DFT results

Within DFT-PBEsol, the Σ3 (111)[1-10] symmetric tilt grain boundary in bcc W (tension ⊥ GB, T = 0 K, fixed lateral cell, 30-site bicrystal, min. width 4.5 Å, GB–GB distance 14 Å, E<sub>cut</sub> 520 eV, ε vs. clean bicrystal length, tension > 0) is found to have a normal stress at 0% strain of 0.5 GPa, a normal stress at 3% strain of 11.7 GPa, a normal stress at 6% strain of 21.3 GPa, a normal stress at 9% strain of 29.3 GPa, a normal stress at 12% strain of 35.2 GPa and a normal stress at 15% strain of 39.6 GPa.

the Σ3 (111)[1-10] symmetric tilt grain boundary in bcc Mo (tension ⊥ GB, T = 0 K, fixed lateral cell, 30-site bicrystal, min. width 4.5 Å, GB–GB distance 14 Å, E<sub>cut</sub> 520 eV, ε vs. clean bicrystal length, tension > 0) was studied in RPBE, where its normal stress at 18% strain equals 31.9 GPa and its normal stress at 21% strain equals 33.9 GPa.

the Σ5 (310)[001] symmetric tilt grain boundary in fcc Cu (pulled along its normal at 0 K with the lateral lattice held, 40-site bicrystal 3.6 Å across at its narrowest with boundaries 12 Å apart, 450 eV cutoff, strain counted from the clean bicrystal's length, tension positive) was studied in DFT-PBEsol (remark: not fully relaxed), where its normal stress at 17.25% strain equals 11.4 GPa and its normal stress at 18% strain equals 12.5 GPa.